Simulation summary

transition-state theory on r2SCAN+rVV10 gives the reaction O-H* + HfCp2Me2 → O-Hf(C5H5)2Me* + CH4 (HfCp2Me2 = bis(cyclopentadienyl)dimethylhafnium) at a full inhibitor layer of bis(dimethylamino)dimethylsilane (bound by SiMe2(NMe2)2 + H* → SiC4H12N* + C2H7N; 1.7 per nm²), less one molecule per cell, on amorphous HfO2 with 6.7 OH per nm² (1.19 nm² cell, gas at 10 Pa) (remark: not checked against measurements; one patch of a glass that a learned potential made; with estimated vibrations) an activation energy of the reaction from the adsorbed state, from the local Arrhenius slope at 250 °C of 1.00 eV, a log10 of the frequency factor for reaction of the adsorbed molecule in s⁻¹ at 250 °C of 10.8, a log10 of the surface reaction rate constant relative to the adsorbed state, k in s⁻¹, T = 250 °C of 1.2, a log10 of the backward rate constant (s⁻¹) at 250 °C of -11.8, an Ea,des of the gaseous product at 250 °C (Arrhenius) of 0.13 eV and a log10 of the prefactor of desorption of the gaseous product in s⁻¹ at 250 °C of 12.9.
transition-state theory on rev-vdW-DF2//r2SCAN+rVV10 gives the reaction Hf(OtBu)4 → Hf(OtBu)3* + OtBu* (Hf(OtBu)4 = tetrakis(tert-butoxo)hafnium) at a full inhibitor layer of aniline (bound by aniline → C6H6N* + ½ H2; 1.9 per nm²), less one molecule per cell, on bare Ru(0001) surface (1.57 nm² surface unit cell, gas-phase pressure of 10 Pa) (remark: not checked against measurements; with estimated vibrations) an activation energy of the reaction from the adsorbed state, from the local Arrhenius slope at 250 °C of 0.63 eV, a log10 of the surface reaction rate constant relative to the adsorbed state, k in s⁻¹, T = 250 °C of 7.0, a log10 of the backward rate constant (s⁻¹) at 250 °C of 6.2 and a log10 of the forward rate per site in s⁻¹ at 250 °C, ignoring the reverse reaction of 0.1.
transition-state theory on r2SCAN+rVV10 gives the reaction O-H* + Hf(OtBu)4 → O-Hf(OtBu)3* + tBuOH (Hf(OtBu)4 = tetrakis(tert-butoxo)hafnium) on amorphous Al2O3 with 7.2 OH per 100 Å² of surface (2.22 nm² surface unit cell, gas-phase pressure of 10 Pa) (remark: this method missed its lab check on sticking probabilities; an approximate top, which may be no true saddle; includes a surface proton's move; one patch of a glass that a learned potential made; other bonds change too; the slab has a lower form) an activation energy of the reaction from the adsorbed state, from the local Arrhenius slope at 250 °C of 0.21 eV, a log10 of the frequency factor for reaction of the adsorbed molecule in s⁻¹ at 250 °C of 12.3 and a log10 of the surface reaction rate constant relative to the adsorbed state, k in s⁻¹, T = 250 °C of 10.2.
transition-state theory on ωB97M-V//r2SCAN+rVV10 predicts that the reaction C2F3O2* + H2 → CF3COOH + H* at a full inhibitor layer of CF3COOH (bound by CF3COOH + NH2* → C2O2F3* + NH3; 3.4 per nm²) on a-Si3N4 with 4.3 NH2/nm² and 4.3 NH/nm² (1.16 nm² surface unit cell, gas-phase pressure of 10 Pa) (remark: r2SCAN+rVV10 missed its lab check on layers' densities and losses; its edge-sharing tetrahedra may be unusually reactive; one patch of a glass that a learned potential made; the slab has a lower form) has an activation energy of the reaction from the adsorbed state, from the local Arrhenius slope at 250 °C of 2.22 eV, a log10 of the surface reaction rate constant relative to the adsorbed state, k in s⁻¹, T = 250 °C of -11.4, a log10 of the backward rate constant (s⁻¹) at 250 °C of -4.0, an Ea,des of the gaseous product at 250 °C (Arrhenius) of 0.75 eV, a log10 k_des (k_des in s⁻¹) for the gaseous product at 250 °C of 9.8 and a log10 of the reactive sticking coefficient at 250 °C of -23.6.
transition-state theory on HSE06-D3(BJ)//r2SCAN+rVV10 gives the reaction [C4H10O3Si]H* + RuO4 → [C4H10O3Si]ORuO2(OH)* at a full inhibitor layer of butyltrihydroxysilane (bound by Si(nBu)(OH)3 → SiC4H11O3* + H*; 2.8 per nm²) on SiOCH, modeled as methylated amorphous SiO2 with 2.8 Si-CH3 and 1.4 OH per nm² (1.45 nm² surface unit cell, gas-phase pressure of 10 Pa) (remark: not checked against measurements; an unconfirmed saddle; its electronic state is in doubt; one patch of a glass that a learned potential made; the slab may have a lower form; with estimated vibrations) an activation energy of the reaction from the adsorbed state, from the local Arrhenius slope at 250 °C of 0.85 eV, a log10 of the surface reaction rate constant relative to the adsorbed state, k in s⁻¹, T = 250 °C of 4.3, a log10 of the backward rate constant (s⁻¹) at 250 °C of -6.2 and a log10 of the forward rate per site in s⁻¹ at 250 °C, ignoring the reverse reaction of -3.1.
transition-state theory on optB88-vdW//r2SCAN+rVV10 gives the reaction Ru(tmm)(CO)3 → Ru(tmm)(CO)2* + CO* (Ru(tmm)(CO)3 = tricarbonyl(trimethylenemethane)ruthenium) at a full inhibitor layer of benzenethiol (bound by PhSH → C6H5S* + ½ H2; 2.8 per nm²), less one molecule per cell, on pristine TiN(100) (1.78 nm² surface unit cell, gas-phase pressure of 10 Pa) (remark: not checked against measurements; a spectator ligand has slipped on or left its metal; an unconfirmed saddle; its electronic state is in doubt; with estimated vibrations) an activation energy of the reaction from the adsorbed state, from the local Arrhenius slope at 250 °C of 1.46 eV, a log10 of the surface reaction rate constant relative to the adsorbed state, k in s⁻¹, T = 250 °C of -1.0 and a log10 of the forward rate per site in s⁻¹ at 250 °C, ignoring the reverse reaction of -5.1.
transition-state theory on optB88-vdW//r2SCAN+rVV10 gives the reaction O-H* + MoCl5 → O-MoCl4* + HCl at a full inhibitor layer of bis(dimethylamino)dimethylsilane (bound by SiMe2(NMe2)2 + H* → SiC4H12N* + C2H7N; 2.3 per nm²), less one molecule per cell, on monoclinic ZrO2(-111), hydroxylated (4.5 bridging OH per nm²) (1.33 nm² surface unit cell, gas-phase pressure of 10 Pa) (remark: not checked against measurements; with estimated vibrations) an activation energy of the reaction from the adsorbed state, from the local Arrhenius slope at 400 °C of 1.57 eV, a log10 of the surface reaction rate constant relative to the adsorbed state, k in s⁻¹, T = 400 °C of 1.9, a log10 of the backward rate constant (s⁻¹) at 400 °C of 4.2 and a log10 of the reactive sticking coefficient at 400 °C of 0.0.
transition-state theory on r2SCAN+rVV10 predicts that the reaction O-H* + MoO2Cl2 → O-MoO2Cl* + HCl at a full inhibitor layer of (dimethylamino)trimethylsilane (bound by SiMe3(NMe2) + H* → SiC3H9* + C2H7N; 3.9 per nm²) on amorphous Ta2O5 with 4.7 OH per 100 Å² of surface (1.27 nm² surface unit cell, gas-phase pressure of 10 Pa) (remark: not checked against measurements; from a constrained structure, not a true saddle; one patch of a glass that a learned potential made; the constraint may raise the top; the slab has a lower form; the true top may be higher; with estimated vibrations) has an activation energy of the reaction from the adsorbed state, from the local Arrhenius slope at 400 °C of 2.33 eV, a log10 of the frequency factor for reaction of the adsorbed molecule in s⁻¹ at 400 °C of 10.8, a log10 of the surface reaction rate constant relative to the adsorbed state, k in s⁻¹, T = 400 °C of -6.6 and a log10 of the reactive sticking coefficient at 400 °C of -21.1.
transition-state theory on r2SCAN+rVV10 predicts that the reaction Hf(NMe2)4 → C8H23HfN4* + H* (by C-H scission; Hf(NMe2)4 = tetrakis(dimethylamido)hafnium) at a full inhibitor layer of hexanethiol (bound by HexSH → C6H13S* + ½ H2; 6.1 per nm²) on bare W(110) surface (1.48 nm² surface unit cell, gas-phase pressure of 10 Pa) (remark: not checked against measurements; from a constrained structure, not a true saddle; the inhibitors move aside, over an unknown barrier; with estimated vibrations) has an activation energy of the reaction from the adsorbed state, from the local Arrhenius slope at 250 °C of 9.98 eV, a log10 of the frequency factor for reaction of the adsorbed molecule in s⁻¹ at 250 °C of 8.5, a log10 of the surface reaction rate constant relative to the adsorbed state, k in s⁻¹, T = 250 °C of -87.6 and a log10 of the reactive sticking coefficient at 250 °C of -103.6.
transition-state theory on r2SCAN+rVV10 predicts that the reaction MoOF5* + H2 → MoHOF4* + HF on amorphous TiO2 with 4.1 OH per nm², carrying the product of O-H* + MoF6 → O-MoF5* + HF (with that O pulled off the surface in the product's settled form) (1.46 nm² surface unit cell, gas-phase pressure of 10 Pa) (remark: not checked against measurements; one patch of a glass that a learned potential made; the adsorbed and transition states count from slightly different forms of the surface; the precursor's own reaction is doubtful; the reference surface relaxed to a lower form; the surface rearranged as it relaxed) has an activation energy of the reaction from the adsorbed state, from the local Arrhenius slope at 250 °C of 1.54 eV, a log10 of the frequency factor for reaction of the adsorbed molecule in s⁻¹ at 250 °C of 9.3 and a log10 of the surface reaction rate constant relative to the adsorbed state, k in s⁻¹, T = 250 °C of -5.6.
transition-state theory on optB88-vdW//r2SCAN+rVV10 predicts that the reaction SiH2I2 → SiH2I* + I* at a full inhibitor layer of aniline (bound by aniline → C6H6N* + ½ H2; 5.4 per nm²) on bare Cu(111) (1.48 nm² cell, gas at 10 Pa) (remark: not checked against measurements; from a constrained structure, not a true saddle; with estimated vibrations) has an activation energy of the reaction from the adsorbed state, from the local Arrhenius slope at 400 °C of 3.46 eV, a log10 of the surface reaction rate constant relative to the adsorbed state, k in s⁻¹, T = 400 °C of -11.7 and a log10 of the reactive sticking coefficient at 400 °C of -26.4.
transition-state theory on r2SCAN+rVV10 predicts that the reaction SiH2(NEt2)2 → C8H21N2Si* + H* (by C-H scission; SiH2(NEt2)2 = bis(diethylamino)silane) at a full inhibitor layer of butanethiol (bound by BuSH → C4H9S* + ½ H2; 5.9 per nm²) on bare Mo(110) surface (1.54 nm² surface unit cell, gas-phase pressure of 10 Pa) (remark: not checked against measurements; from a constrained structure, not a true saddle; with estimated vibrations) has an activation energy of the reaction from the adsorbed state, from the local Arrhenius slope at 250 °C of 4.91 eV, a log10 of the frequency factor for reaction of the adsorbed molecule in s⁻¹ at 250 °C of 11.7, a log10 of the surface reaction rate constant relative to the adsorbed state, k in s⁻¹, T = 250 °C of -35.6 and a log10 of the reactive sticking coefficient at 250 °C of -50.6.